{"compound": "gaseous W(tBu)Cl5", "system": "name: (tert-butyl)pentachlorotungsten", "method": "ωB97X-D3(BJ)", "W Hirshfeld charge [e]": 0.55, "tBu group charge (Hirshfeld) [e]": -0.01, "Hirshfeld q_min(Cl) [e]": -0.16, "highest Hirshfeld charge on any Cl atom [e]": -0.06}
{"compound": "gaseous WO2(OH)(OtBu)⁻", "system": "doublet, anion of: (tert-butoxo)(hydroxo)dioxotungsten", "method": "ωB97X-D3(BJ)", "W Hirshfeld charge [e]": 0.61, "stockholder (Hirshfeld) charge on each O atom attached solely to the central W [e]": -0.48, "Hirshfeld charge on the hydroxyl group [e]": -0.30, "total Hirshfeld charge of the OC(CH₃)₃ fragment [e]": -0.35, "Hirshfeld spin population on the W atom": 0.82, "Hirshfeld spin on each terminal O bound directly to the central W": 0.01}
{"compound": "gaseous WF3Cl⁻", "system": "doublet, anion of: chlorotrifluorotungsten", "method": "ωB97X-D3(BJ)", "W Hirshfeld charge [e]": 0.18, "Hirshfeld q_min(F) [e]": -0.32, "highest Hirshfeld charge on any F atom [e]": -0.25, "Cl Hirshfeld charge [e]": -0.37, "Hirshfeld spin population on the W atom": 0.85, "lowest Hirshfeld spin population on a single F atom": 0.00}
{"compound": "gaseous WH2Cl4", "system": "name: tetrachlorodihydridotungsten", "method": "ωB97X-D3(BJ)", "W Hirshfeld charge [e]": 0.48, "Hirshfeld atomic charge of each H [e]": -0.03, "Hirshfeld q_min(Cl) [e]": -0.14, "highest Hirshfeld charge on any Cl atom [e]": -0.07}